DFT results

trigonal tellurium / MACE-MPA-0+D3(BJ) (machine-learned potential) (remark: doubtful: it relaxed to a cell whose proportions differ from the given one's by over 8%) / lowest ω_opt(Γ) (< 0 if imaginary) 69.78 cm⁻¹
FeCo2NiB2 in Fmm2, -1% biaxial strain in the (100) plane / PET-OMat-S (machine-learned potential) / volume per atom 9 Å3/atom
TiFeI6 in R3 / LDA / total magnetic moment per atom 0.5 μ_B/atom
BaSnS2 in R-3m, on the lattice of PbSnS2 / PBE / lowest ω_opt(Γ) (< 0 if imaginary) 69.69 cm⁻¹